According to LAK ΔSCF on r²SCAN geometries, a hydroxyl's O at interstitial H (charge -1; with two electrons trapped on metals) in InGaZnO$_{4}$ in the amorphous phase (remark: a learned potential made the glass; without the cell's charged background, about 0.2 eV higher per unit of positive charge; some sites may ionize in a larger cell; some sites aren't minima in HSE06; most sites include a lasting rearrangement of the glass; most sites are probably less stable than at charge +1) has a core-level O 1s binding-energy shift (relative to its element's mean in the defect-free film, mean over the 3 sites where it's bonded to 1 Ga and 2 Zn) of 1.40 eV, a core-level O 1s binding-energy shift (relative to its element's mean in the defect-free film, mean over the 5 sites where it's bonded to 2 In and 1 Zn) of 0.94 eV, a core-level O 1s binding-energy shift (relative to its element's mean in the defect-free film, mean over the 11 sites where it's bonded to 1 In and 1 Ga) of 1.35 eV, a core-level O 1s binding-energy shift (relative to its element's mean in the defect-free film, mean over the 5 sites where it's bonded to 1 In, 1 Ga and 1 Zn) of 1.25 eV, a core-level O 1s binding-energy shift (relative to its element's mean in the defect-free film, mean over the 3 sites where it's bonded to 1 In and 1 Zn) of 0.68 eV and a core-level O 1s binding-energy shift (relative to its element's mean in the defect-free film, mean over the 14 sites where it's bonded to 1 In and 2 Zn) of 1.25 eV.